Computed values

- ordered Ta1.5Nb1.5O5F4 [Cm, #8]: r²SCAN density 5.07 g/cm³, energy above competing phases 21 meV/atom, cohesive energy 6.47 eV/atom, states at Fermi level 0.29 per eV per atom
- Ba10Au5Al [Fmm2, #42]: r²SCAN density 6.36 g/cm³, energy above competing phases 55 meV/atom, cohesive energy 3.07 eV/atom, states at Fermi level 0.82 per eV per atom
- Lu3Mn5O14 [R-3m, #166]: r²SCAN+U density 7.38 g/cm³, energy above competing phases 25 meV/atom
- AgCuRh2O4 [R-3m, #166]: r²SCAN density 7.49 g/cm³, energy above competing phases 3 meV/atom, cohesive energy 4.39 eV/atom
- DyNi4B [P6/mmm]: r²SCAN density 9.36 g/cm³, energy above competing phases -22 meV/atom, states at Fermi level 0.36 per eV per atom
- Na5C4S2 [P-3m1, #164]: r²SCAN density 1.82 g/cm³, energy above competing phases 43 meV/atom, cohesive energy 4.45 eV/atom, states at Fermi level 0.11 per eV per atom
- ScTaO4 [Cmmm, #65]: r²SCAN density 6.76 g/cm³, energy above competing phases 52 meV/atom, cohesive energy 7.32 eV/atom
- ordered GaTiTa0.75Nb0.25O6 [Pm, #6]: r²SCAN+rVV10 density 6.45 g/cm³, energy above competing phases 25 meV/atom, cohesive energy 6.55 eV/atom
- antiperovskite Ca3BiN [Pm-3m, #221]: r²SCAN density 4.89 g/cm³, energy above competing phases -124 meV/atom, cohesive energy 3.88 eV/atom
- NbCo [Pm-3m]: r²SCAN density 8.61 g/cm³, cohesive energy 5.68 eV/atom, states at Fermi level 0.368 per eV per atom
- CsRbHf6O13 [Cm, #8]: r²SCAN density 7.52 g/cm³, energy above competing phases 9 meV/atom, cohesive energy 7.13 eV/atom
- TaNb4C4N [C2/m, #12]: r²SCAN density 9.16 g/cm³, cohesive energy 7.65 eV/atom, states at Fermi level 0.36 per eV per atom